First-principles data

With PBEsol, we obtain for GaCdCrF6 (space group P312, trigonal) a bulk modulus of 36 GPa.
Calculations on Ti2Ta2C3 (space group R3m, rhombohedral) with PET-MAD-S 1.6 (machine-learned potential) (remark: doubtful: the cell is unstable against strain in DFT) yield a bulk modulus of 210 GPa.
With PET-OMat-S (machine-learned potential), we obtain for Nb3VFe4Sb4 (space group P-43m) a bulk modulus of 161 GPa.
With PBEsol, we obtain for LiZrRuBi (space group F-43m) a bulk modulus of 132 GPa.
With PBEsol, we obtain for CsSbTe2 (space group R-3m, rhombohedral) a bulk modulus of 28 GPa.
Calculations on NiSc2S4 (space group C2/m) with r2SCAN+rVV10 (remark: not the ground state) yield a bulk modulus of 48 GPa.
Calculations on Zn3HgCdS5 (space group R3m, rhombohedral) with Stillinger-Weber (force field) yield a bulk modulus of 84 GPa.
Calculations on Ti2TaNi (space group P4/mmm) with HSE06 yield a bulk modulus of 169 GPa.
With MACE-MPA-0 (machine-learned potential), we obtain for V4Mg2CN (space group P-3m1, trigonal) a bulk modulus of 119 GPa.
With PBEsol, we obtain for Cu2AgPSe4 (space group I-42m, tetragonal) a bulk modulus of 70 GPa.
Calculations on InCdCrF6 (space group P312, trigonal) with PBEsol yield a bulk modulus of 34 GPa.
Calculations on NiRuSrO6 (space group P312, trigonal) with PBEsol yield a bulk modulus of 104 GPa.